{"compound": "Ta2Se3 (010) surface", "space_group": "P21/m, #11", "system": "6.7 Å film", "method": "GGA-PBEsol", "work function φ [eV]": 4.66}
{"compound": "Ti3PN", "space_group": "Cmcm", "system": "(110) surface, 12.1 Å film", "method": "GGA-PBEsol", "work function φ [eV]": 3.74}
{"compound": "La2IrAg", "space_group": "R-3m", "system": "(11-20) surface, 4.2 Å film", "method": "GGA-PBEsol", "work function φ [eV]": 3.11}
{"compound": "V2Ru", "system": "(0001) slab, about 13 Å thick ({111} on the underlying cubic axes), with Ta for the outermost V", "method": "r²SCAN", "work function φ [eV]": 3.47}
{"compound": "ZrRuRhGa", "space_group": "F-43m", "system": "(110) surface, 4.4 Å film", "method": "HSE", "remark": "doubtful", "work function φ [eV]": 4.08}
{"compound": "Sc5FeZn4 (110) surface", "space_group": "P4/mmm, #123", "system": "6.8 Å film", "method": "GGA-PBEsol", "work function φ [eV]": 3.88}
{"compound": "YPd2Ge2 (100) surface", "space_group": "I4/mmm, #139", "system": "4.2 Å film", "method": "optB88-vdW", "work function φ [eV]": 4.41}
{"compound": "TiAl12", "space_group": "Im-3", "system": "(001) surface, 11.4 Å film", "method": "HSE", "work function φ [eV]": 4.20}
{"compound": "TiNb2N3 (11-20) surface", "space_group": "P-6m2, #187", "system": "5.8 Å film", "method": "GGA-PBEsol", "work function φ [eV]": 4.01}
{"compound": "Fe4Pd4Ni", "space_group": "I4/mmm", "system": "(110) surface, 11.4 Å film", "method": "HSE", "work function φ [eV]": 4.14}
{"compound": "YZr4Ru5 (110) surface", "space_group": "P4/mmm, #123", "system": "9.2 Å film", "method": "r²SCAN", "work function φ [eV]": 4.11}
{"compound": "Y3Ir2AgIn3 (10-10) surface", "space_group": "P-62m, #189", "system": "19.7 Å film", "method": "r²SCAN", "work function φ [eV]": 3.36}
{"compound": "Pd6Zn2B", "system": "(111) slab, about 9 Å thick (on the ordered crystal's own axes), with Ni for the outermost Pd", "method": "HSE", "work function φ [eV]": 4.56}
{"compound": "BaGa", "space_group": "I4/mmm", "system": "(100) surface, 14.6 Å film", "method": "GGA-PBEsol", "work function φ [eV]": 3.24}
{"compound": "Mn3N2 (0001) surface", "space_group": "R-3c, #167", "system": "9.1 Å film", "method": "GGA-PBEsol", "work function φ [eV]": 5.45}
{"compound": "HfTaGe (101) surface", "space_group": "P4/nmm, #129", "system": "10.2 Å film", "method": "GGA-PBEsol", "work function φ [eV]": 3.57}